DFT results

* SC16 GaAs (Pa-3), +1.6% biaxial strain in the (001) plane: PBEsol calculated band-gap energy 0.00 eV; vs observed: unstrained GaAs (phase not stated): band gap = 1.43 eV (E0 gap)